Computed values

## CuFeP2 (P21/m)
DFT-PBEsol results
crystallographic density Dx: 6.208 g cm⁻³
mean nearest-neighbour (NN) spacing: 2.227 Å
lattice parameter along the a axis: 5.105 Å
lattice constant b: 3.385 Å
cell length c: 5.617 Å
lattice angle β of the conventional cell: 91.43 deg

## Y3GaO6 (R3, no. 146)
r2SCAN+D3(BJ)-ATM results
formation enthalpy: -3.37 eV per atom